Task: estimate the optPBE-vdW result for rhombohedral MgCoO3 (#148).
Answer: net moment 0.20 μB/atom

Q: What does PBEsol+DMFT give for Ta2WMn (Pmma)?
A: The largest lasting moment of a d shell in the paramagnet is 0.145 μB, the largest instantaneous moment of a d shell is 1.850 μB and the mass enhancement of the quasiparticles is 1.128.